first transition state in SiCN etching by aqueous HF with H3O⁺, modeled as Si-N bond breaking in the Si(NH2)3-N(CH3)2 cluster, 3 further explicit waters, etchant at 1 mol/L, its parts already together, associative path; at this point: Si-F forms by ωB97M-V/SMD//B3LYP-D4 → Wiberg bond order between the central Si and the leaving N 0.53, q_IAO(central Si) 1.76 e, IAO charge on the leaving N -0.49 e, WBI of the forming Si–F bond 0.13
the fourth transition state in the aqueous cleavage of the Si-N bond of Si(NH2)2(OH)-N(SiH3)2 (a cluster model of silicon nitride) by acid hydrolysis with H3O⁺, 3 further explicit waters, etchant at 1 mol/L, associative path; at this point: 3 H transfers by ωB97M-V/SMD//B3LYP-D4 → Wiberg bond order between the central Si and the leaving N 0.54, q_IAO(central Si) 1.75 e, IAO charge on the leaving N -1.28 e
second transition state in the aqueous cleavage of the Si-N bond of Si(NH2)3-NHSiH3 (a cluster model of silicon nitride) by water (helped by F⁻), 3 further explicit waters, etchant at 1 mol/L, associative path; at this point: H transfer by ωB97M-V/SMD//B3LYP-D4 → Wiberg bond order between the central Si and the leaving N 0.52, q_IAO(central Si) 1.71 e, IAO charge on the leaving N -1.05 e
intermediate 2 of the Si(NH2)2F-NHSiH3 + HF reaction (Si–N cleavage, aqueous, silicon nitride cluster model), 4 further explicit waters, etchant at 1 mol/L, associative path; at this point: adduct by ωB97M-V/SMD//B3LYP-D4 → Wiberg bond order between the central Si and the leaving N 0.67, q_IAO(central Si) 1.81 e, IAO charge on the leaving N -1.19 e, Wiberg bond index (WBI) for the new Si-O bond 0.35
the second transition state in the aqueous cleavage of the Si-N bond of Si(NH2)3-NH2 (a cluster model of silicon nitride) by F⁻ with NH4⁺, 3 further explicit waters, etchant at 1 mol/L, its parts already together, associative path; at this point: Si-N breaks by ωB97M-V/SMD//B3LYP-D4 → Wiberg bond order between the central Si and the leaving N 0.11, q_IAO(central Si) 1.83 e, IAO charge on the leaving N -0.85 e
second transition state in the aqueous cleavage of the Si-N bond of Si(NH2)2-NH in the ring Si(NH2)2NH(SiH2NH)3 (a cluster model of silicon nitride) by HF, 3 further explicit waters, etchant at 1 mol/L, associative path; at this point: 2 H transfers by ωB97M-V/SMD//B3LYP-D4 → Wiberg bond order between the central Si and the leaving N 0.54, q_IAO(central Si) 1.76 e, IAO charge on the leaving N -0.99 e
aqueous Si(OH)2-NH in the ring Si(OH)2NH(SiH2NH)3, before any attack on the bond shown by the dash by ωB97M-V/SMD//B3LYP-D4 → Wiberg bond order between the central Si and the leaving N 0.78, q_IAO(central Si) 1.86 e, IAO charge on the leaving N -1.21 e, HOMO energy level (E_HOMO) -9.544 eV, LUMO eigenvalue (state may have diffuse character) 0.787 eV
the fifth transition state in the aqueous cleavage of the Si-N bond of Si(NH2)2F-NHSiH3 (a cluster model of silicon nitride) by HF, 2 further explicit waters, etchant at 1 mol/L, associative path; at this point: Si-N breaks by ωB97M-V/SMD//B3LYP-D4 (remark: the vibrations don't confirm a saddle) → Wiberg bond order between the central Si and the leaving N 0.07, q_IAO(central Si) 1.89 e, IAO charge on the leaving N -1.01 e
first transition state in the aqueous cleavage of the Si-N bond of SiH-NH at a corner of the cage Si4(NH)6, whose other corners bear H (a cluster model of silicon nitride) by OH⁻, 3 further explicit waters, etchant at 1 mol/L, associative path; at this point: Si-O forms by ωB97M-V/SMD//B3LYP-D4 → Wiberg bond order between the central Si and the leaving N 0.70, q_IAO(central Si) 1.43 e, IAO charge on the leaving N -1.20 e, WBI of the forming Si–O bond 0.18
second transition state (TS2) for breaking the Si-N bond of the Si3N4 model cluster Si(NH2)2(OH)-N(SiH3)2 with HF in water, 3 further explicit waters, etchant at 1 mol/L, associative path; at this point: H transfer by ωB97M-V/SMD//B3LYP-D4 → Wiberg bond order between the central Si and the leaving N 0.67, q_IAO(central Si) 1.83 e, IAO charge on the leaving N -1.34 e
second Si–N cleavage intermediate of Si(NHSiH3)2(NH2)-NH2 (SiN_x cluster model) in water with OH⁻ as the attacking species, 3 further explicit waters, etchant at 1 mol/L, associative path; at this point: adduct by ωB97M-V/SMD//B3LYP-D4 → Wiberg bond order between the central Si and the leaving N 0.30, q_IAO(central Si) 1.72 e, IAO charge on the leaving N -0.77 e, Wiberg bond index (WBI) for the new Si-O bond 0.73
the second transition state in the aqueous cleavage of the Si-N bond of Si(NHSiH3)(OSiH3)(OH)-NHSiH3 (a cluster model of silicon oxynitride) by water, 3 further explicit waters, in pure water, associative path; at this point: H transfer by ωB97M-V/SMD//B3LYP-D4 → Wiberg bond order between the central Si and the leaving N 0.61, q_IAO(central Si) 1.78 e, IAO charge on the leaving N -1.10 e
first transition state in the aqueous cleavage of the Si-N bond of Si(NH2)2F-NH2 (a cluster model of silicon nitride) by HF with H3O⁺, 3 further explicit waters, etchant at 1 mol/L, its parts already together, associative path; at this point: Si-F forms and 3 H transfers by ωB97M-V/SMD//B3LYP-D4 → Wiberg bond order between the central Si and the leaving N 0.88, q_IAO(central Si) 1.88 e, IAO charge on the leaving N -1.05 e, WBI of the forming Si–F bond 0.13
transition state in the aqueous cleavage of the Si-N bond of Si(CH3)3-NHSiH3 (a cluster model of SiCN) by H3PO4, 3 further explicit waters, etchant at 1 mol/L, direct path with no adduct; at this point: Si-O forms and Si-N breaks by ωB97M-V/SMD//B3LYP-D4 → Wiberg bond order between the central Si and the leaving N 0.47, q_IAO(central Si) 1.47 e, IAO charge on the leaving N -0.92 e, WBI of the forming Si–O bond 0.18
the first transition state in the aqueous cleavage of the Si-N bond of SiF-NH at a corner of the cage Si4(NH)6, whose other corners bear H (a cluster model of silicon nitride) by acid hydrolysis with H3O⁺, 3 further explicit waters, etchant at 1 mol/L, associative path; at this point: Si-O forms by ωB97M-V/SMD//B3LYP-D4 → Wiberg bond order between the central Si and the leaving N 0.55, q_IAO(central Si) 1.85 e, IAO charge on the leaving N -0.95 e, WBI of the forming Si–O bond 0.12
the second intermediate in the aqueous cleavage of the Si-N bond of Si(OH)3-N(SiH3)2 (a cluster model of silicon nitride) by HF, 3 further explicit waters, etchant at 1 mol/L, associative path; at this point: adduct by ωB97M-V/SMD//B3LYP-D4 → Wiberg bond order between the central Si and the leaving N 0.36, q_IAO(central Si) 1.90 e, IAO charge on the leaving N -1.11 e, Wiberg bond index (WBI) for the new Si-F bond 0.52
first transition state in the aqueous cleavage of the Si-N bond of Si(OH)3-NH2 (a cluster model of silicon nitride) by acetic acid, 3 further explicit waters, etchant at 1 mol/L, associative path; at this point: Si-O forms by ωB97M-V/SMD//B3LYP-D4 → Wiberg bond order between the central Si and the leaving N 0.56, q_IAO(central Si) 1.91 e, IAO charge on the leaving N -0.80 e, WBI of the forming Si–O bond 0.07
transition state in the aqueous cleavage of the Si-N bond of Si(OH)2-NH in the ring Si(OH)2NH(SiH2NH) (a cluster model of silicon nitride) by HF, 3 further explicit waters, etchant at 1 mol/L, direct path with no adduct; at this point: Si-F forms and Si-N breaks by ωB97M-V/SMD//B3LYP-D4 → Wiberg bond order between the central Si and the leaving N 0.53, q_IAO(central Si) 1.85 e, IAO charge on the leaving N -0.96 e, WBI of the forming Si–F bond 0.17
third transition state in the aqueous cleavage of the Si-N bond of Si(NH2)2F-NHSiH3 (a cluster model of silicon nitride) by two HF, 3 further explicit waters, etchant at 1 mol/L, its parts already together, associative path; at this point: Si-F forms by ωB97M-V/SMD//B3LYP-D4 → Wiberg bond order between the central Si and the leaving N 0.79, q_IAO(central Si) 1.90 e, IAO charge on the leaving N -1.20 e, WBI of the forming Si–F bond 0.08
third intermediate in the aqueous cleavage of the Si-N bond of Si(NH2)2F-NHSiH3 (a cluster model of silicon nitride) by HF, 2 further explicit waters, etchant at 1 mol/L, associative path; at this point: adduct by ωB97M-V/SMD//B3LYP-D4 → Wiberg bond order between the central Si and the leaving N 0.49, q_IAO(central Si) 1.86 e, IAO charge on the leaving N -0.97 e, Wiberg bond index (WBI) for the new Si-O bond 0.60
the fourth intermediate in the aqueous cleavage of the Si-N bond of Si(OH)3-N(SiH3)2 (a cluster model of silicon nitride) by HF with H3PO4, 3 further explicit waters, etchant at 1 mol/L, its parts already together, associative path; at this point: adduct by ωB97M-V/SMD//B3LYP-D4 → Wiberg bond order between the central Si and the leaving N 0.37, q_IAO(central Si) 1.90 e, IAO charge on the leaving N -1.10 e, Wiberg bond index (WBI) for the new Si-F bond 0.54
second transition state in the aqueous cleavage of the Si-N bond of Si(OH)2F-NHSiH3 (a cluster model of silicon nitride) by acid hydrolysis with H3O⁺, 3 further explicit waters, etchant at 1 mol/L, associative path; at this point: H transfer by ωB97M-V/SMD//B3LYP-D4 → Wiberg bond order between the central Si and the leaving N 0.43, q_IAO(central Si) 1.92 e, IAO charge on the leaving N -0.94 e
eighth transition state in the aqueous cleavage of the Si-N bond of Si(NH2)2F-NHSiH3 (a cluster model of silicon nitride) by NH2OH (by its O), 3 further explicit waters, etchant at 1 mol/L, associative path; at this point: Si-N breaks by ωB97M-V/SMD//B3LYP-D4 → Wiberg bond order between the central Si and the leaving N 0.14, q_IAO(central Si) 1.83 e, IAO charge on the leaving N -0.99 e
transition state 1 of the Si(CH2SiH3)(OH)2-NHSiH3 + HF2⁻ reaction in water (Si–N scission, cluster model of SiCN), 3 further explicit waters, etchant at 1 mol/L, associative path; at this point: Si-F forms by ωB97M-V/SMD//B3LYP-D4 → Wiberg bond order between the central Si and the leaving N 0.50, q_IAO(central Si) 1.76 e, IAO charge on the leaving N -0.95 e, WBI of the forming Si–F bond 0.15
fourth transition state in the aqueous cleavage of the Si-N bond of Si(NH2)(OH)2-NH2 (a cluster model of silicon nitride) by acid hydrolysis with H3O⁺, 3 further explicit waters, etchant at 1 mol/L, associative path; at this point: Si-N breaks by ωB97M-V/SMD//B3LYP-D4 → Wiberg bond order between the central Si and the leaving N 0.10, q_IAO(central Si) 1.92 e, IAO charge on the leaving N -0.84 e
second intermediate in the aqueous cleavage of the Si-N bond of Si(OH)3-NHSiH3 (a cluster model of silicon nitride) by HO2⁻ (keeping its O-O bond), 3 further explicit waters, etchant at 1 mol/L, associative path; at this point: adduct by ωB97M-V/SMD//B3LYP-D4 → Wiberg bond order between the central Si and the leaving N 0.36, q_IAO(central Si) 1.84 e, IAO charge on the leaving N -0.94 e
third intermediate in the aqueous cleavage of the Si-N bond of Si(NHSiH3)F2-NHSiH3 (a cluster model of silicon nitride) by F⁻, 3 further explicit waters, etchant at 1 mol/L, associative path; at this point: adduct by ωB97M-V/SMD//B3LYP-D4 → Wiberg bond order between the central Si and the leaving N 0.36, q_IAO(central Si) 1.88 e, IAO charge on the leaving N -0.93 e, Wiberg bond index (WBI) for the new Si-O bond 0.56
third intermediate in the aqueous cleavage of the Si-N bond of Si(NHSiH3)2(NH2)-NH2 (a cluster model of silicon nitride) by water (helped by H3PO4), 3 further explicit waters, etchant at 1 mol/L, associative path; at this point: adduct by ωB97M-V/SMD//B3LYP-D4 → Wiberg bond order between the central Si and the leaving N 0.45, q_IAO(central Si) 1.70 e, IAO charge on the leaving N -0.75 e
fifth transition state in the aqueous cleavage of the Si-N bond of SiF3-N(SiH3)2 (a cluster model of silicon nitride) by HF with acetic acid, 3 further explicit waters, etchant at 1 mol/L, its parts already together, associative path; at this point: Si-N breaks by ωB97M-V/SMD//B3LYP-D4 → Wiberg bond order between the central Si and the leaving N 0.07, q_IAO(central Si) 2.03 e, IAO charge on the leaving N -1.15 e
the fifth intermediate in the aqueous cleavage of the Si-N bond of Si(NH2)3-NHSi(CH3)3 (a cluster model of SiCN) by acid hydrolysis with H3O⁺, 3 further explicit waters, etchant at 1 mol/L, associative path; at this point: adduct by ωB97M-V/SMD//B3LYP-D4 → Wiberg bond order between the central Si and the leaving N 0.45, q_IAO(central Si) 1.73 e, IAO charge on the leaving N -0.91 e, Wiberg bond index (WBI) for the new Si-O bond 0.69
second Si–N cleavage intermediate of Si(NH2)2(OH)-NHSiH3 (SiN_x cluster model) in water with OH⁻ as the attacking species, 3 further explicit waters, etchant at 1 mol/L, associative path; at this point: adduct by ωB97M-V/SMD//B3LYP-D4 → Wiberg bond order between the central Si and the leaving N 0.37, q_IAO(central Si) 1.76 e, IAO charge on the leaving N -0.95 e
second Si–N cleavage intermediate of Si(NH2)2F-NHSiH3 (SiN_x cluster model) in water with HF2⁻ as the attacking species, 1 further explicit water, etchant at 1 mol/L, associative path; at this point: adduct by ωB97M-V/SMD//B3LYP-D4 → Wiberg bond order between the central Si and the leaving N 0.77, q_IAO(central Si) 1.86 e, IAO charge on the leaving N -1.19 e